| Formula | Space group | Case | Theory | Result | expt. |
|---|---|---|---|---|---|
| As2SiO5 | Cmc21 | on the lattice of Sb2SiO5 | PBEsol | theoretical band-gap energy 3.25 eV | - |
| Ta2WMo3C6 | Cm | - | PET-OMat-S (machine-learned potential) | Hill-averaged shear modulus G<sub>H</sub> 168.1 GPa; polycrystalline Young's modulus (Hill) 425.4 GPa | - |
| R8 Si | - | biaxially strained by -0.5% in the (0001) plane | PBEsol | unit-cell edge length a 9.322 angstrom; lattice constant c 5.623 angstrom; volumetric mass density 2.645 g cm⁻³; ⟨d<sub>NN</sub>⟩ 2.351 angstrom; shortest Si–X distance (X in the first shell) 2.351 angstrom; largest Si–ligand distance in the first coordination shell 2.417 angstrom | unstrained Si (phase not stated): density = 2.33 g/cm³ (p+ diffused layer) |
| Hf3 O8 Zr1 | P-4m2 | same cell size and shape as Hf<sub>3</sub>TiO<sub>8</sub> | PBEsol | electron effective mass 0.93 m0 | - |
| Au1 Na3 V4 | Pmmn | - | PBE | formation energy per atom 0.68 eV per atom | - |
| Cd5 S2 Se1 Te2 | I-4m2 | - | PBE | electron effective mass 0.06 m0 | - |
| Ta2NbCN2 | Amm2 | - | PBE | cell volume per atom 11.8 Å³/atom | - |
| Ga1 N5 Sc4 | C2/m | (100)-plane biaxial strain: +2%, cell clamped out of plane | PBE | electron effective mass 0.33 m0 | - |
| Ga1 Ni2 Ru1 | Fm-3m | - | PBE | volumetric mass density 9.517 g cm⁻³; ⟨d<sub>NN</sub>⟩ 2.537 angstrom; unit-cell edge length a 5.859 angstrom; mean distance between the gallium site and the 8 closest atoms 2.537 angstrom | - |
| GeSb2Se4 | - | sheet, +2% uniaxial strain in its plane, at right angles to a shortest lattice vector | rev-vdW-DF2 | ⟨d<sub>NN</sub>⟩ 2.783 angstrom; height difference Δz between the highest and lowest atoms 10.45 angstrom; shortest Se–X distance (X in the first shell) 2.635 angstrom; largest Se–ligand distance in the first coordination shell 3.007 angstrom; lateral strain ε<sub>lat</sub> (in-plane) -0.497 % | - |
| C1 S1 Tl2 | R-3m | - | PBEsol | theoretical band-gap energy 0.00 eV | - |
| Bi1 In2 Sb1 | P2<sub>1</sub>/m | biaxially strained by +2.4% in the (001) plane | PET-OMAD-S (machine-learned potential) | cell volume per atom 28.8 Å³/atom | - |
| Y2Al2GeSi | Amm2 | at 8 GPa | PBEsol | average DOS within approximately ±0.2 eV of the Fermi level 0.270 states/eV per atom | - |
| Mo1 O1 S1 | F-43m | shear strain of +5.4% between the [001] and [110] directions | PBEsol | theoretical band-gap energy 0.00 eV | - |
| Ge1 Pd4 Si1 | Pmc2<sub>1</sub> | - | SevenNet-l3i5 (machine-learned potential) | wavenumber of the lowest-lying optical phonon at the Brillouin zone centre (negative if imaginary) 45.94 cm^-1 | - |
| MgSiN2 | R3m | - | r²SCAN | cell volume per atom 10.8 Å³/atom | - |